{"compound": "one adsorbed tungsten atom at a step with a triangular microfacet (B type) on the (111) surface of platinum", "method": "RPBE", "remark": "the same calculation in r2SCAN+rVV10 missed its lab check on barriers; the adatom is metastable, as it's lower once it enters or rearranges the surface; the program warned about an electronic state", "step-descent barrier by exchange, from the upper step edge [eV]": 0.244, "Ehrlich–Schwoebel barrier for exchange (step-descent saddle energy minus terrace saddle energy) [eV]": -0.024}
{"compound": "isolated Ru adatom at the A-type step (square microfacet) of Ru(0001), with every third edge site occupied by In", "method": "r2SCAN+rVV10", "remark": "this method missed its lab check on barriers; the adatom is metastable, as it's lower once it enters or rearranges the surface; the program warned about an electronic state; the slab's magnetism may be an artefact; the added element's arrangement is assumed", "step-descent barrier by exchange, from the upper step edge [eV]": 0.437, "Ehrlich–Schwoebel barrier for exchange (step-descent saddle energy minus terrace saddle energy) [eV]": 0.099}
{"compound": "isolated Ir adatom at an Ti-alloyed B-type step edge on Ir(111) (Ti in alternate edge sites)", "method": "r2SCAN+rVV10", "remark": "this method missed its lab check on barriers; the adatom is metastable, as it's lower once it enters or rearranges the surface; the program warned about an electronic state; the added element's arrangement is assumed", "step-descent barrier by exchange, from the upper step edge [eV]": 0.097, "Ehrlich–Schwoebel barrier for exchange (step-descent saddle energy minus terrace saddle energy) [eV]": -0.767}